Computed values

r2SCAN+D3(BJ)-ATM predicts that WReS3Se in P3m1 has a net magnetic moment μ of 0.1 Bohr magnetons per atom.
PBE+U predicts that Li2Fe3AsO8 in R-3m, #166 has a net magnetic moment μ of 0.4 Bohr magnetons per atom.
PBE gives Bi2RuAlO6 in Fm-3m, #225 (pressurized to 8 GPa) (remark: doubtful) a net magnetic moment μ of 0.0 Bohr magnetons per atom.
PBE+U gives Ba2VOsO6 in P-3m1, #164 a net magnetic moment μ of 0.1 Bohr magnetons per atom.
PBEsol predicts that TiPbCSn in P3m1, #156 (pressurized to 4 GPa) (remark: doubtful) has a net magnetic moment μ of 0.1 Bohr magnetons per atom.
r2SCAN predicts that TiCo2Ni in P4/mmm, #123 (remark: doubtful) has a net magnetic moment μ of 0.5 Bohr magnetons per atom.
PBE+U predicts that AgFeMnO4 in Pnma has a net magnetic moment μ of 1.1 Bohr magnetons per atom.
PBE gives V2NiGaN in P4/mmm, #123 (in the unit cell of Mn2NiGaN) a net magnetic moment μ of 0.0 Bohr magnetons per atom.
LAK predicts that Fe2InP in P2_1, #4 has a net magnetic moment μ of 1.0 Bohr magnetons per atom.
r2SCAN gives SrMnNO2 in P4/mmm, #123 a net magnetic moment μ of 0.4 Bohr magnetons per atom.
rVV10 gives HfVP2 in Imm2, #44 a net magnetic moment μ of 0.1 Bohr magnetons per atom.
r2SCAN predicts that Mn6AuGaC2 in P4/mmm, #123 (biaxially strained by +0.5% in the (100) plane) has a net magnetic moment μ of 1.9 Bohr magnetons per atom.
PBE+U predicts that Gd2V2Cr2P5 in Ibam, #72 has a net magnetic moment μ of 1.0 Bohr magnetons per atom.
r2SCAN gives RbNiPbO4 in Pnma, #62 a net magnetic moment μ of 0.0 Bohr magnetons per atom.
vdW-DF-C09 predicts that CdCo5O6 in P3m1, #156 (pressurized to 8 GPa) has a net magnetic moment μ of 1.2 Bohr magnetons per atom.
PBE0 gives BiCrO3 in R32, #155 (uniaxial [0001] strain of -3%, laterally clamped) a net magnetic moment μ of 0.6 Bohr magnetons per atom. In experiments on unstrained BiCrO3 (C2/c), the saturation moment per atom is 0.01 μB (in a saturating field, approximate weak net moment of antiferromagnet, below 120 K).
r2SCAN predicts that MnCu2Hf2F14 in P1, #1 has a net magnetic moment μ of 0.4 Bohr magnetons per atom.
PBE+D3(BJ) gives ordered FeS0.75Te0.25 in P4mm, #99 (biaxially strained by +1% in the (001) plane) a net magnetic moment μ of 0.0 Bohr magnetons per atom.
WC gives α-Co a net magnetic moment μ of 1.6 Bohr magnetons per atom. Experiment gives Co (P63/mmc) a saturation moment per atom of 1.715 μB (hexagonal, near 0 K).
r2SCAN gives ThFe2 in Fd-3m, #227 (in the unit cell of ThOs2) a net magnetic moment μ of 1.4 Bohr magnetons per atom.
PBEsol predicts that V2O5 in I4/mmm, #139 (in the unit cell of Ta2O5) has a net magnetic moment μ of 0.0 Bohr magnetons per atom.
PBE gives Re5FeSn2 in Amm2, #38 (pressurized to 15 GPa) a net magnetic moment μ of 0.2 Bohr magnetons per atom.
vdW-DF-cx predicts that VMoI6 in P-31m, #162 has a net magnetic moment μ of 0.5 Bohr magnetons per atom.
PBE+U gives Li4MnNi3O8 in R-3m, #166 a net magnetic moment μ of 0.4 Bohr magnetons per atom.